First-principles data

Tetrakis(tert-butoxo)hafnium adsorbed on a full inhibitor layer of butanethiol (bound by BuSH → C4H9S* + ½ H2; 5.7 per nm²) on clean Ru(0001) (1.57 nm² surface unit cell) was studied in r2SCAN+rVV10, where its closest-contact distance r_min from adsorbate H to inhibitor H equals 2.32 Å, its z(Hf, precursor) − z(top heavy atom, undisturbed layer) equals 3.8 Å and its q_Bader of the adsorbed molecule equals 0.02 e.